Formula & Space group & Functional & Remark & Result & expt. \\
\hline
CaCu3Cr2Sb2O12 & Pn-3 & r2SCAN+U and HSE06 & - & electronic permittivity 4.60; ionic permittivity 8.29; refractive index 2.14; birefringence 0.000; reflectance below the gap 0.133; electronic polarisability 27.0 Å³ per formula unit & - \\
tetragonal Y2O2(SeO4) & I41/acd, #142 & r²SCAN & - & electronic permittivity 3.74; ionic permittivity 8.67; refractive index 1.93; birefringence 0.008; reflectance below the gap 0.101; electronic polarisability 12.9 Å³ per formula unit & - \\
orthorhombic InB4O7 & Pmn21, #31 & HSE & - & electronic permittivity 3.86; refractive index 1.96; birefringence 0.047; reflectance below the gap 0.106; electronic polarisability 11.8 Å³ per formula unit & - \\
rhombohedral Lu2S3 & R-3c, #167 & r²SCAN & - & electronic permittivity 5.79; ionic permittivity 9.12; refractive index 2.41; birefringence 0.016; reflectance below the gap 0.170; electronic polarisability 17.4 Å³ per formula unit & - \\
In4SeS3 & Pmn21 & HSE & - & electronic permittivity 6.26; refractive index 2.50; birefringence 0.104; reflectance below the gap 0.184; electronic polarisability 36.7 Å³ per formula unit & - \\
orthorhombic PbSO4 & Pnma, #62 & r²SCAN & has imaginary modes & electronic permittivity 3.33; refractive index 1.82; birefringence 0.031; reflectance below the gap 0.085; electronic polarisability 9.14 Å³ per formula unit; highest polar longitudinal frequency 1247 cm-1 & refractive index 1.89 (anglesite, at 589 nm), size of the birefringence 0.017 (anglesite, single crystal, at 589 nm) \\
monoclinic GeAsP & P21, #4 & HSE & - & electronic permittivity 11.3; refractive index 3.37; birefringence 0.265; reflectance below the gap 0.294; electronic polarisability 12.5 Å³ per formula unit & - \\
monoclinic La4Al6O15 & C2/c, #15 & HSE & - & electronic permittivity 3.25; refractive index 1.80; birefringence 0.017; reflectance below the gap 0.082; electronic polarisability 34.6 Å³ per formula unit & - \\
triclinic Mg2Zr5O12 & P-1, #2 & HSE & - & electronic permittivity 4.11; refractive index 2.03; birefringence 0.054; reflectance below the gap 0.115; electronic polarisability 27.0 Å³ per formula unit & - \\
triclinic PdAuF5 & P-1, #2 & r2SCAN and HSE06 & - & electronic permittivity 3.45; ionic permittivity 1.35; refractive index 1.86; birefringence 0.329; reflectance below the gap 0.090; electronic polarisability 11.3 Å³ per formula unit & - \\
trigonal SrSn2Te3 & P-3m1, #164 & HSE & - & electronic permittivity 14.3; refractive index 3.79; birefringence 0.623; reflectance below the gap 0.339; electronic polarisability 39.6 Å³ per formula unit & - \\
orthorhombic CaMnSnO4 & Imma, #74 & HSE & - & electronic permittivity 3.47; refractive index 1.86; birefringence 0.074; reflectance below the gap 0.091; electronic polarisability 10.3 Å³ per formula unit & - \\
hexagonal Nd3NiAlS7 & P63, #173 & HSE & - & electronic permittivity 6.34; refractive index 2.52; birefringence 0.021; reflectance below the gap 0.186; electronic polarisability 40.0 Å³ per formula unit & - \\
rhombohedral CsGdS2 & R-3m, #166 & HSE & - & electronic permittivity 4.53; refractive index 2.13; birefringence 0.131; reflectance below the gap 0.130; electronic polarisability 15.1 Å³ per formula unit & - \\
hexagonal SrIn2N2 & P63/mmc, #194 & HSE & - & electronic permittivity 7.79; refractive index 2.79; birefringence 0.128; reflectance below the gap 0.223; electronic polarisability 14.6 Å³ per formula unit & - \\
monoclinic CuSe2O5 & C2/c, #15 & r2SCAN+rVV10 and HSE06 & - & electronic permittivity 3.63; ionic permittivity 3.96; refractive index 1.91; birefringence 0.135; reflectance below the gap 0.097; electronic polarisability 12.1 Å³ per formula unit & - \\